First-principles data

## TiTa4Mo5 (space group P4/mmm), V substituting for Ti, 1 in 4
PBEsol results
energy of substitution: -0.02 eV

## tetragonal Ba2SrHf2O7 (barium strontium hafnium oxide) (space group I4/mmm)
GW (G0W0@r2SCAN) results
calculated widest band gap in the vicinity of the Fermi level: 5.056 eV
calculated highest occupied to lowest unoccupied eigenvalue gap: 5.056 eV

## orthorhombic SnSi3CGe3 (space group Pmm2), substitutional B on the C site (B_C), 1 out of 4
r2SCAN results
average DOS within approximately ±0.4 eV of the Fermi level: 0.095 states/eV per atom

## 2H-tungsten diselenide (space group P63/mmc), substitutional Mg on the W site (Mg_W), 1 out of 8
DD-r2SCANH results
remark: doubtful
calculated highest occupied to lowest unoccupied eigenvalue gap: 0.163 eV
total spin moment ms of the cell: 2 μB
maximum spin magnetic moment on a single atom: 0.362 μB

## monoclinic Sr-Ca-Ru-Ga compound SrCaRu4Ga10 (space group C2/m)
r2SCAN results
E_f: -0.36 eV/atom

## hexagonal beryllium oxide (BeO) (space group P63/m), (0001) face, film thickness 8.3 Å
PBEsol results
CBM depth below vacuum: 1.57 eV
experiment: BeO (P63mc): electron affinity 1.5 eV

## tetragonal SnPb3S2Se2 (space group P4/mmm)
PET-OMat-S (machine-learned potential) results
E_f: -0.51 eV/atom

## tetragonal AuRb5O2Po (space group P4/mmm), neutral O vacancy defect (Vac_O), periodic cell with 36 atoms
HSE06 results
remark: doubtful: a label or description may not fit the structure that was computed
mean outward relaxation of the nearest neighbours around the defect: -0.122 Å

## γ-MoC (space group P-6m2), Ge substituting for Mo, 1 in 18
PET-OMat-S (machine-learned potential) results
energy of substitution: 4.54 eV

## cubic Pb4NaB3N6 (space group Im-3m)
PET-OMAD-S (machine-learned potential) results
volume per atom: 15.1 Å3/atom

## Ge5Si (space group P21/m), (100) surface, 13.8 Å film, hydrogen-capped
WC results
calculated band gap Eg: 0.72 eV

## HPN2 (space group P212121), (100) surface, 7.0 Å film
LDA results
calculated band gap Eg: 1.95 eV

## orthorhombic Ru6Al5P (ruthenium aluminum phosphide) (space group Immm), (0 0 1) face, film thickness 18.8 Å
PBEsol results
average DOS within approximately ±0.2 eV of the Fermi level: 0.755 states/eV per atom

## orthorhombic Ca2MgWN4 (calcium magnesium tungsten nitride) (space group Pmn21)
HSE06 results
volume per atom: 15.4 Å3/atom

## RbScIn2Cl6 (space group R3), neutral In vacancy (site 1 of 2), 30-atom cell, from the pure elements
HSE06 results
remark: doubtful: it includes the strain energy of another functional's geometry
formation enthalpy: 0.59 eV

## V5GaAl2, (100) film, about 9 Å thick ({110} on the underlying tetragonal axes), with In for the outermost Al
LDA results
average DOS within approximately ±0.2 eV of the Fermi level: 0.901 states/eV per atom